Computed values

reaction NbCp(CO)2* → Nb(CO)2* + (Cp)* on Si-terminated NbSi2(10-12) by rev-vdW-DF2 (remark: a much lower path may exist; DFT didn't follow the whole path) → dTS(Nb-C), breaking bond 2.68 Å, absolute value of the transition-state imaginary frequency, frozen slab 47 cm⁻¹, Bader charge on the adsorbate in the transition state (net) -0.20 e, zero-point energy contribution to the forward activation barrier -0.07 eV